Simulation summary

| Compound | Symmetry | Theory | Result |
|---|---|---|---|
| tetragonal Mn<sub>2</sub>Au | I4/mmm | r²SCAN | electrons per atom (filled shells, Mn 3d) 5.5; band centre from the Fermi level (filled shells, Mn 3d) -3.28 eV; electrons per atom (filled shells, Au 5d) 9.6; band centre from the Fermi level (filled shells, Au 5d) -5.22 eV |
| cubic Sr<sub>2</sub>PdTiO<sub>6</sub> | Fm-3m | r²SCAN | electrons per atom (filled shells, Pd 4d) 7.7; band centre from the valence band top (filled shells, Pd 4d) -4.21 eV; electrons per atom (filled shells, Ti 3d) 2.1; band centre from the valence band top (filled shells, Ti 3d) -3.62 eV; electrons per atom (filled shells, O 2p) 5.0; band centre from the valence band top (filled shells, O 2p) -2.55 eV |
| orthorhombic RbTbZnTe<sub>3</sub> | Cmcm | r2SCAN+rVV10 | electrons per atom (filled shells, Rb 4p) 6.0; band centre from the valence band top (filled shells, Rb 4p) -11.20 eV; electrons per atom (filled shells, Tb 5d) 2.0; electrons per atom (filled shells, Zn 3d) 10; band centre from the valence band top (filled shells, Zn 3d) -6.98 eV; electrons per atom (filled shells, Te 5s) 1.8 |
| MnFe2AuN | P4/mmm, #123 | r²SCAN | electrons per atom (filled shells, N 2p) 4.4; band centre from the Fermi level (filled shells, N 2p) -6.30 eV |
| hexagonal Y<sub>6</sub>GaSn<sub>2</sub> | P-62m | r²SCAN | electrons per atom (filled shells, Y 4d) 2.0; band centre from the Fermi level (filled shells, Y 4d) -1.43 eV; electrons per atom (filled shells, Ga 4s) 1.2; band centre from the Fermi level (filled shells, Ga 4s) -6.20 eV; electrons per atom (filled shells, Ga 4p) 2.7; band centre from the Fermi level (filled shells, Ga 4p) -1.46 eV |
| triclinic SeAtBr | P1 | r2SCAN+rVV10 | electrons per atom (filled shells, Se 4p) 3.9; band centre from the valence band top (filled shells, Se 4p) -3.64 eV; electrons per atom (filled shells, At 6p) 4.8; band centre from the valence band top (filled shells, At 6p) -1.93 eV; electrons per atom (filled shells, Br 4p) 5.3; band centre from the valence band top (filled shells, Br 4p) -2.64 eV |
| Ca2Pt4Al3Sn | P-4m2 | r²SCAN | electrons per atom (filled shells, Sn 5p) 2.9; band centre from the Fermi level (filled shells, Sn 5p) -3.72 eV |
| Co3Ge4 | Pnma | r²SCAN | electrons per atom (filled shells, Co 3d) 8.0; band centre from the Fermi level (filled shells, Co 3d) -1.88 eV; electrons per atom (filled shells, Ge 4s) 1.4; band centre from the Fermi level (filled shells, Ge 4s) -9.22 eV; electrons per atom (filled shells, Ge 4p) 2.8; band centre from the Fermi level (filled shells, Ge 4p) -4.41 eV |
| monoclinic FeP<sub>5</sub>O<sub>15</sub> | P2<sub>1</sub>/m | r2SCAN+U+rVV10 | electrons per atom (filled shells, Fe 3d) 5.6; band centre from the valence band top (filled shells, Fe 3d) -5.40 eV; electrons per atom (filled shells, P 3p) 1.1; band centre from the valence band top (filled shells, P 3p) -5.77 eV; electrons per atom (filled shells, O 2p) 4.9; band centre from the valence band top (filled shells, O 2p) -2.92 eV |
| cubic BaAlGe | P2<sub>1</sub>3 | r²SCAN | electrons per atom (filled shells, Ba 5p) 6.0; band centre from the Fermi level (filled shells, Ba 5p) -14.04 eV; electrons per atom (filled shells, Al 3p) 2.3; band centre from the Fermi level (filled shells, Al 3p) -3.13 eV; electrons per atom (filled shells, Ge 4s) 1.4; band centre from the Fermi level (filled shells, Ge 4s) -8.68 eV |
| tetragonal EuMgPb<sub>2</sub> | P4/mmm | r²SCAN | electrons per atom (filled shells, Eu 5d) 2.0; band centre from the Fermi level (filled shells, Eu 5d) -2.64 eV; electrons per atom (filled shells, Eu 4f) 6.8; band centre from the Fermi level (filled shells, Eu 4f) -0.51 eV; electrons per atom (filled shells, Pb 6s) 1.6; band centre from the Fermi level (filled shells, Pb 6s) -8.56 eV |
| orthorhombic Fr<sub>2</sub>LiTaSe<sub>4</sub> | Fddd | r2SCAN+rVV10 | electrons per atom (filled shells, Ta 5d) 3.7; electrons per atom (filled shells, Se 4p) 4.8; band centre from the valence band top (filled shells, Se 4p) -1.51 eV |